Calculated properties

According to r²SCAN, the (120) facet of WReCo2P2 [Pmn21] has a work function of 4.66 eV.
At the r²SCAN level, the (100) facet of L10 iron platinum shows a work function of 4.51 eV.
At the r²SCAN level, the (120) surface of LiAlB8 [Pmn21] shows a work function of 4.49 eV.
According to r²SCAN, the (120) facet of Nb5Sb4 [I4/m] has a work function of 4.64 eV.